[r2SCAN meta-GGA] CaNpZrO6 (P-31c): magnitude of the Np spin magnetic moment with spin-orbit coupling = 0.93 μB, total spin mag. moment incl. SO coupling = 0.94 μB per formula unit
[r2SCAN meta-GGA] MgSn (Pmmn): DOS at EF = 0.31 per eV per atom
[r2SCAN meta-GGA] Sn6Sc5Y5 (No. 38): Sn 5p electron count per atom (filled states) = 3.3, DOS-weighted average of E − EF over occupied Sn 5p states = -2.26 eV
[r2SCAN meta-GGA] Cd3Rh2Mg3 (No. 189): reflectivity at 450 nm = 53 %, reflectivity at 550 nm = 61 %, reflectivity at 633 nm = 65 %, reflectivity at 650 nm = 65 %